formula & system & method & remark & result \\
\hline
bare ruthenium(0001) & reaction Ru(EtCp)2 → C14H17Ru* + H* (by C-H scission; Ru(EtCp)2 = bis(ethylcyclopentadienyl)ruthenium) at a full inhibitor layer of benzenethiol (bound by PhSH → C6H5* + S* + ½ H2; 1.9 per nm²), less one molecule per cell,, 1.57 nm² supercell & optB88-vdW//r2SCAN+rVV10 & not checked against measurements; no path to this product was searched; the inhibitors move aside, over an unknown barrier & reaction energy (from the separated reactants to the adsorbed products) -1.68 eV \\
Si(100)-(2×1):H with one H on each dimer atom & etch step H(g) → H (on its neighbour Si), with none of the surface's bonds parted (the first reaction of H• near the Si-Si back bond of (*Si)2SiH2; once the site has reacted with 1 H2), 1.18 nm² surface cell & r2SCAN+rVV10 & not checked against measurements & reaction energy (from the separated reactants to the product) -0.81 eV \\
CH₃C(O)CHC(CH₂)O* dissociation to CH₃C(O)CHCCH₂* + O* at the (321) surface of molybdenum & - & rev-vdW-DF2 & not checked against measurements & reaction energy (each species adsorbed separately) -1.24 eV \\
CH₃CHCH₂(a) → CH₃CHCH(a) + H(a) on the Si-terminated (101̄2) face of TaSi₂ & - & r2SCAN+rVV10//rev-vdW-DF2 & not checked against measurements & reaction energy (each species adsorbed separately) -0.14 eV \\